DFT results

We ran r2SCAN on monoclinic CdMnSe₂ (Pm) (remark: doubtful) and found that its hole mass (harmonic mean over directions) is 0.432 m_e.
We ran PBEsol on orthorhombic HfSnGe₂O₈ (Cmm2) and found that its hole mass (harmonic mean over directions) is 1.641 m_e.
When trigonal AlSc₂N₃ (P3̄m1) is calculated with PBEsol, the hole mass (harmonic mean over directions) is 0.442 m_e.
We ran PBE on KInS2 (R-3m) (+1.5% biaxial strain in the (0001) plane) and found that its hole mass (harmonic mean over directions) is 0.732 m_e.
When monoclinic InGa₂Al₂Sb₅ (Cm) is calculated with LDA, the hole mass (harmonic mean over directions) is 0.081 m_e.
When orthorhombic HfSn₃O₈ (C222) ((001) biaxial strain, ε = -1.5%) is calculated with r2SCAN (remark: doubtful), the hole mass (harmonic mean over directions) is 2.453 m_e.
We ran PBEsol on tetragonal HfTiZr₂O₈ (P4̄2m) (+3% [001] uniaxial strain, lateral dimensions fixed) (remark: doubtful) and found that its hole mass (harmonic mean over directions) is 2.719 m_e.
When cubic AlGe₂TaO₆ (Fm3̄m) is calculated with PBE (remark: doubtful), the hole mass (harmonic mean over directions) is 0.668 m_e.
When YGaAl4N6 (Cm) (+1% biaxial strain in the (001) plane) is calculated with GLLB-SC (remark: doubtful), the hole mass (harmonic mean over directions) is 1.810 m_e.
When monoclinic Zn₄SSe₂Te (Cm) is calculated with BLYP, the hole mass (harmonic mean over directions) is 0.213 m_e.
When orthorhombic HgZn₄Se₄Te (Imm2) ((001) biaxial strain, ε = +2.4%) is calculated with r2SCAN, the hole mass (harmonic mean over directions) is 0.212 m_e.
When monoclinic In₂GaAlO₆ (Cm) (uniaxial [010] strain of -3%) is calculated with r2SCAN, the hole mass (harmonic mean over directions) is 2.485 m_e.